formula & system & method & remark & reaction barrier measured from the adsorbed initial state [eV] & barrier height relative to the separated reactants [eV] & activation energy E$_{a}$ of the reverse reaction from an intermediate [eV] & overall energy barrier (largest increase from any state to a subsequent one, including desorption) [eV] \\
\hline
clean α-quartz SiO$_{2}$(0001) with siloxane-bridge termination & etch step (*O)3SiF + HF(g) + NH3(g) → (*O)2SiF2 + *OH + NH3(g) (HF breaking the Si-O back bond, with NH3 as the proton's relay; once the site has reacted with 1 HF), A$_{cell}$ = 1.44 nm² & r2SCAN+rVV10 & this method missed its lab check on barriers & 0.21 & -0.85 & 0.14 & 0.73 \\